Simulation summary

At the DFT (r2SCAN) level, Mo substituting for Ni at the Σ5 (310)[001] symmetric tilt grain boundary in CsCl-type NiAl (substituting for Ni 1.2 Å from the boundary plane, one solute atom per 0.78 nm²) (remark: not checked against measurements) shows a solute binding energy relative to a substitutional site in bulk NiAl, negative if bound of -0.41 eV.
At the RPBE+D4 level, Cl substituting for Ni at the coincidence interface of NiAl(110) with two sheets of graphene (one solute atom per 1.04 nm², matched at 9:20 surface cells, rotated by 30°, graphene strained by 0.8% and -1.2%) (remark: not checked against measurements; an idealized interface, with no sites tried inside the graphene; the solute relaxes over 1 Å off that site) shows an impurity segregation energy at the most favourable site with respect to a substitutional lattice site in bulk NiAl (negative = exothermic) of -3.83 eV.
According to RPBE, the Ti_Ni substitutional defect at the coincidence interface between NiAl(110) and O-terminated SiO2(0001) (α-quartz) (areal solute density 1/1.74 nm⁻², commensurate 15:8 surface cells, θ = 30°, ε(SiO2) = 2.9%, 0.8%) (remark: not checked against measurements; an idealized interface, with no sites tried inside the SiO2; the partner has distorted) has an impurity segregation energy at the most favourable site with respect to a substitutional lattice site in bulk NiAl (negative = exothermic) of -2.67 eV.
At the DFT-PBEsol level, Cl substituting for Ni at the coincidence interface of NiAl(110) with Ru(0001) (one solute atom per 0.93 nm², matched at 8:15 surface cells, rotated by 30°, Ru strained by -0.2% and -2.2%) (remark: not checked against measurements; an idealized interface, with no sites tried inside the Ru) shows an impurity segregation energy at the most favourable site with respect to a substitutional lattice site in bulk NiAl (negative = exothermic) of -1.68 eV.
According to DFT-PBEsol, Si substituting for Al at the coincidence interface of NiAl(110) with Si-terminated 3C-SiC(111) (areal solute density 1/1.16 nm⁻², commensurate 10:14 surface cells, θ = 10.9°, ε(SiC) = 1.4%, -0.6%) (remark: not checked against measurements; an idealized interface, with no sites tried inside the SiC) has an impurity segregation energy at the most favourable site with respect to a substitutional lattice site in bulk NiAl (negative = exothermic) of -0.46 eV.
According to DFT (r2SCAN), P substituting for Ni at the coincidence interface of NiAl(110) with bcc Ta(110) (substituting on the most open Ni site, one solute atom per 0.70 nm², matched at 2:3 surface cells, rotated by 0°, Ta strained by 0.1% and 0.1%) (remark: not checked against measurements; an idealized interface, with no sites tried inside the Ta; the solute relaxes over 1 Å off that site) has a solute binding energy relative to a substitutional site in bulk NiAl, negative if bound of -2.33 eV.